Simulation summary

When GdFeNi$_2$ [R$\bar{3}$m] is calculated with PBEsol, the phonon-limited resistivity at 300 K along the best direction is 47.12 μΩ cm, the mean spin polarisation of a current that phonons alone scatter is -79 %, the size of the mean spin polarisation of a current that phonons alone scatter is 79 % and the largest spin polarisation along any direction of a current that phonons alone scatter is 80 %. We ran r2SCAN on TiV$_2$B$_2$N [Pmmn] (spin-orbit: if heavy) and found that its phonon-limited resistivity at 300 K along the best direction is 24.26 μΩ cm, its ratio of the highest to the lowest resistivity by direction is 2.68, its phonon-limited resistivity at 77 K by Ziman's formula in r2SCAN, with any correction for spin-orbit coupling is 1.61 μΩ cm, its rise of the phonon-limited resistivity with temperature at 300 K in r2SCAN, with any correction for spin-orbit coupling is 0.472 % per K, its Drude lifetime of the electrons at 300 K in r2SCAN, with any correction for spin-orbit coupling is 13.5 fs and its plasma energy in r2SCAN, with any correction for spin-orbit coupling is 3.38 eV.